Computed values

Calculations on one impact of a neutral 25 eV Ar atom on Si(100)(2×1)-Cl, one Cl per dimer atom, with F substituted for Cl at 6.8 nm⁻² (perpendicular incidence, target point 0.1 Å from the highest Si, line 0.59 Å from F lying 1.5 Å above the top and 0.10 Å from Si lying at the top, substrate at 0 K, depth zero at the host's highest atom and negative above it) with r²SCAN molecular dynamics (remark: one trajectory, not a mean) yield a gain in potential energy (at 1.2 fs) of -0.01 eV, a gain in potential energy (at 7.1 fs) of 0.13 eV, a gain in potential energy (at 13 fs) of 1.76 eV, a gain in potential energy (at 20.4 fs) of 8.44 eV, a gain in potential energy (at 30.5 fs) of 2.39 eV and a gain in potential energy (at 43.4 fs) of 5.41 eV.

Calculations on the recoil ejection of AlH from the surface of H/Al(111) at a coverage of 4.8 atoms/nm² (single trajectory, E<sub>recoil</sub> = 1.689 eV, AlH kicked collectively along the outward normal, 3 Al–Al + 2 Al–H bonds to the surface, Al depth 1.49 Å below the top atom, cell area 0.83 nm², 0 K) with r²SCAN molecular dynamics yield a gain in potential energy (at 16.19 fs) of 0.51 eV, a gain in potential energy (at 40.39 fs) of 1.04 eV, a gain in potential energy (at 79.67 fs) of 1.23 eV and a gain in potential energy (at 148.91 fs) of 1.42 eV.

Calculations on one impact of a neutral 25 eV Ar atom on uncovered Cu(100) substrate (projectile launched perpendicular to the surface, aimed to miss one top-layer copper atom by 0.95 Å and another by 1.75 Å, 0 K target, depths taken from the highest host atom, negative above it) with r²SCAN molecular dynamics (remark: one trajectory, not a mean) yield a gain in potential energy (at 1.2 fs) of -0.03 eV, a gain in potential energy (at 7.1 fs) of -0.02 eV, a gain in potential energy (at 13 fs) of 0.16 eV, a gain in potential energy (at 19 fs) of 1.17 eV, a gain in potential energy (at 25.3 fs) of 6.78 eV and a gain in potential energy (at 29.9 fs) of 11.96 eV.

Calculations on the recoil ejection of TiCl3 from the surface of Cl-modified TiN(100) (N → 3 Cl, 5.6 per nm²), initially bare (single trajectory, recoil energy 0.7788 eV, whole TiCl<sub>3</sub> group kicked along the outward surface normal, 2 Ti–Cl bonds to the surface, group's Ti atom 1.39 Å below the topmost atom, 0.71 nm² cell, 0 K) with r²SCAN molecular dynamics (remark: may be off, as the trajectory didn't conserve energy well) yield a gain in potential energy (at 66.94 fs) of 0.32 eV, a gain in potential energy (at 210.09 fs) of 0.32 eV, a gain in potential energy (at 381.32 fs) of 0.34 eV and a gain in potential energy (at 541.31 fs) of 0.32 eV.